First-principles data

## otherwise H-passivated Si(001)-2×1 surface with non-rebonded SB steps, reaction SiH2CH3* + H* → SiH2* + CH4(g) (elimination from an adsorbed fragment; the group's CH3 leaves with the other site's H) at two neighbouring atoms of a step's edge (Si-SiH2CH3 and Si-H), slab model with a 4.73 nm² lateral cell
HSE06-D3(BJ)//r2SCAN+rVV10 results
remark: not checked against measurements; the path's product lies well above the lowest
backward barrier from the adsorbed products: 0.78 eV

## α-quartz SiO2(0001) with 9.7 geminal silanols per nm², etch step (*O)2SiF2 + HF(g) + HF(g) → (*O)SiF3 + *OH + HF(g) (HF breaking the Si-O back bond, with a second HF as the proton's relay), 1.44 nm² cell
RPBE//r2SCAN+rVV10 results
remark: r2SCAN+rVV10 missed its lab check on barriers; a higher saddle may lie on the way; the saddle covers only a later part of the step; the saddle covers only part of the step
backward barrier from the adsorbed product state: 0.69 eV

## Ga dangling bond with two As and one O back-bond near the Al2O3/Ga-terminated GaAs(001) interface, 0.8 Å into the GaAs from interface 1, the upper cation-terminated (001) face of GaAs against Al2O3, total charge +1, reaction: Ga-H + H in a bond of the channel → bare Ga + H2
HISS results
remark: one path at one site in one model; the bonds that change differ from those named; not checked against measurements
E_a,rev: 1.26 eV